Computed values

Ge8S3Te5 in Pm
functional: vdW-DF3-opt2
calculated occupied-unoccupied gap: 0.000 eV

Hg4S2SeTe in I-42m, Bi substituting for Te, 1 in 4
functional: DFT-r2SCAN
calculated occupied-unoccupied gap: 0.000 eV

Ba2WO5 in Pnma, titanium replacing tungsten, 1 out of 4
functional: M05-2X
calculated occupied-unoccupied gap: 5.237 eV
total spin magnetic moment of the cell: 2 Bohr magnetons
maximum spin magnetic moment on a single atom: 0.640 Bohr magnetons

powellite (calcium molybdate), arsenic replacing oxygen, 1 out of 16
functional: DFT (LDA)
calculated occupied-unoccupied gap: 0.238 eV

NiVO4 in Imma, molybdenum replacing vanadium, 1 out of 6
functional: r2SCAN+rVV10
calculated occupied-unoccupied gap: 0.000 eV

RbInBiH in R3m, neutral H vacancy, 32-atom cell
functional: DFT-HSE06
calculated occupied-unoccupied gap: 0.139 eV
total spin magnetic moment of the cell: 1 Bohr magnetons
maximum spin magnetic moment on a single atom: 0.162 Bohr magnetons

K6CuSi2O8 in P-1, sulfur replacing oxygen (site 3 of 4), 12.5% S doping
functional: DFT-PBEsol
calculated occupied-unoccupied gap: 0.409 eV

chalcopyrite AgAlS2 in I-42d, Rh substituting for Ag, 1 in 10
functional: DFT-PBEsol
calculated occupied-unoccupied gap: 0.000 eV

In6GaN7 in I-4m2, arsenic replacing nitrogen (site 1 of 4), 14.3% As doping
functional: DFT-HSE06
calculated occupied-unoccupied gap: 0.000 eV

tetragonal PdO in P42/mmc, neutral Pd vacancy, 32-atom cell
functional: DFT-r2SCAN
calculated occupied-unoccupied gap: 0.000 eV

SnSi2Ge3 in P-4m2, antimony replacing germanium (site 2 of 4), 1 out of 12
functional: r2SCAN+SOC
calculated occupied-unoccupied gap: 0.000 eV

Na2LaBiTe4 in P2/m, strontium replacing lanthanum, 1 out of 4
functional: DFT-HSE06
calculated occupied-unoccupied gap: 0.000 eV

BaAlSiF in P4/nmm
functional: DFT-HSE06
calculated occupied-unoccupied gap: 0.169 eV

Pb8SSe6Te in Cmmm, neutral Te-on-Pb antisite (next to 6 Se), 32-atom cell
functional: DFT-HSE06
calculated occupied-unoccupied gap: 0.000 eV

Cu2Ga2Se3Te in C2, indium replacing gallium, 1 out of 8
functional: DFT-PBEsol
calculated occupied-unoccupied gap: 0.093 eV

NiB4O7 in Cmcm
functional: DD-r2SCANH
calculated occupied-unoccupied gap: 6.636 eV
maximum spin magnetic moment on a single atom: 1.779 Bohr magnetons

KZnP in P63/mmc, Ge substituting for P, 1 in 8
functional: DFT-HSE06
calculated occupied-unoccupied gap: 0.000 eV

Bi2Ge3O9 in P63/m, Ru substituting for Ge, 1 in 6
functional: rVV10
calculated occupied-unoccupied gap: 0.906 eV

Hf3Ni4As4 in Fmm2, neutral hafnium vacancy (site 1 of 2), periodic cell with 33 atoms
functional: DFT-HSE06
calculated occupied-unoccupied gap: 0.171 eV
total spin magnetic moment of the cell: 4 Bohr magnetons
maximum spin magnetic moment on a single atom: 0.924 Bohr magnetons

kesterite CZTSe, hafnium replacing copper (site 1 of 2), 1 out of 10
functional: DFT-HSE06
calculated occupied-unoccupied gap: 0.000 eV

Ge7Si in Pm, phosphorus replacing germanium (site 7 of 7), 1 out of 28
functional: DFT-PBEsol
calculated occupied-unoccupied gap: 0.000 eV

In4NP3 in Pmm2, neutral nitrogen-on-phosphorus antisite defect (site 2 of 2), periodic cell with 32 atoms
functional: DFT-HSE06
calculated occupied-unoccupied gap: 0.035 eV

In3Ga3N2As4 in Cm, oxygen replacing nitrogen, 1 out of 6
functional: DFT-r2SCAN
calculated occupied-unoccupied gap: 0.000 eV

PbSnS2 in P-1, neutral sulfur-on-tin antisite defect, periodic cell with 32 atoms
functional: DFT-PBEsol
calculated occupied-unoccupied gap: 0.000 eV